Simulation summary

Compound	Symmetry	Case	Functional	Result
AgSn	Pm-3m	-	r2SCAN	volume 22.1 Å³ per atom
IrMn6Pt	P-6m2	+0.5% isotropic strain within the (0001) plane	LDA	density of states at the Fermi level 0.727 states/eV per atom
Ba2NbO6Sn	P4/mmm	-	WC	density of states within about 0.2 eV of the Fermi level 0.416 states/eV per atom
NiS2Se2Ti2	Cm	-	PBEsol	density of states within about 0.2 eV of the Fermi level 0.381 states/eV per atom